DFT results

* H interstitial near the amorphous ZrO2/amorphous Al2O3 interface, 0.3 Å inside a-Al2O3 from interface 2, coordinated by 1 O (q = +1) or 2 Zr (q = -1): HSE06 (remark: one site in one model; its depth differs with its charge; this method missed its lab check; includes rebonding) configuration-coordinate difference ΔQ between the +1 and -1 charge states 12.2 amu^½ Å
* Al2O3/Si(001) interface with a nearby oxygen vacancy, interface 2 between the lower (001) face of Si and amorphous Al2O3, 5.3 Å into the Al2O3, 3 Al nearest neighbours: HSE06 (remark: one site in one model; a metastable level; this method missed its lab check; includes rebonding) configuration-coordinate difference ΔQ between the +1 and 0 charge states 9.9 amu^½ Å
* a Si vacancy near the interface of SiO2 on 4H-SiC(1-100), 2.8 Å into the 4H-SiC from interface 1, at a site bonded to 4 C: HSE06 (remark: one site in one model; the defect moves or rebonds away from this site; this method missed its lab check; includes rebonding) configuration-coordinate difference ΔQ between the +1 and -1 charge states 9.8 amu^½ Å
* ZrHfO4 in Pc, Au_Hf, M_tot = 0 μ_B at q = -1, M_tot = 1 μ_B at q = -2: DD-r²SCAN configuration-coordinate difference ΔQ between the q = -1 and q = -2 equilibrium geometries 2.03 amu^½ Å, largest atomic displacement between the -1 and -2 charge states 0.17 Å
* monoclinic HfO2 in P21/c, H_i-O_i pair, spin magnetic moments of 1 and 0 μB in charge states +2 and +1, respectively, metastable in charge state +1: HISS (remark: the pair isn't bound at some charges; one charge is only metastable) configuration-coordinate difference ΔQ between the q = +2 and q = +1 equilibrium geometries 6.23 amu^½ Å, largest atomic displacement between the +2 and +1 charge states 0.84 Å
* hexagonal La2O3 in P-3m1, Bi_La, spin magnetic moments of 0 and 1 μB in charge states 0 and -1, respectively, metastable in charge state 0: HISS (remark: one charge is never the lowest (negative U)) configuration-coordinate difference ΔQ between the q = 0 and q = -1 equilibrium geometries 5.09 amu^½ Å, largest atomic displacement between the 0 and -1 charge states 0.31 Å
* BN in F-43m, B_i, M_tot = 0 μ_B at q = +3, M_tot = 1 μ_B at q = +2: r2SCAN (remark: one charge is never the lowest (negative U)) configuration-coordinate difference ΔQ between the q = +3 and q = +2 equilibrium geometries 2.40 amu^½ Å, largest atomic displacement between the +3 and +2 charge states 0.66 Å
* alpha-Al2O3, C_O-H_i pair, spin magnetic moments of 0 and 1 μB in charge states +3 and +2, respectively, metastable in charge state +2: HSE06 (remark: it has rearranged away from the named sites; one charge is never the lowest (negative U)) configuration-coordinate difference ΔQ between the q = +3 and q = +2 equilibrium geometries 3.50 amu^½ Å, largest atomic displacement between the +3 and +2 charge states 0.66 Å
* O interstitial near where Al2SiO5 meets the (0001) face of GaN, 0.0 Å into the amorphous Al2SiO5 from interface 2, the N face, (000-1), of GaN against Al2SiO5, bonded to 1 Al + 3 Ga at charge +2, bonded to 1 Ga + 2 Si at charge -2: HSE06 (remark: one site in one model; a metastable level; includes a wider rearrangement of the stack; the defect moves or rebonds away from this site; its depth differs with its charge; this method missed its lab check; includes rebonding) configuration-coordinate difference ΔQ between the +2 and +1 charge states 22.6 amu^½ Å
* substitutional Zn on an Al site near the amorphous Al2O3/amorphous In3GaZn2O8 interface, at a depth of 0.3 Å in amorphous In3GaZn2O8 from interface 1, 5-fold coordinated by O: HSE06 (remark: one site in one model; a metastable level; involves a charge at which the stack's own anions bond to each other; not converged with the cell's size; this method missed its lab check; includes rebonding) configuration-coordinate difference ΔQ between the +1 and 0 charge states 10.2 amu^½ Å
* rutile TiO2 in P42/mnm, Os on Ti's site, net spin 2 μB at charge 0 and 1 μB at charge -1: r2SCAN (remark: depends on the cell's size) configuration-coordinate difference ΔQ between the q = 0 and q = -1 equilibrium geometries 1.65 amu^½ Å, largest atomic displacement between the 0 and -1 charge states 0.08 Å
* zircon-type HfSiO4, Sb_Hf, M_tot = 1 μ_B at q = -4, M_tot = 0 μ_B at q = -5: HISS (remark: one charge is never the lowest (negative U); it has rearranged away from the named sites; an unsure charge correction) configuration-coordinate difference ΔQ between the q = -4 and q = -5 equilibrium geometries 3.03 amu^½ Å, largest atomic displacement between the -4 and -5 charge states 0.22 Å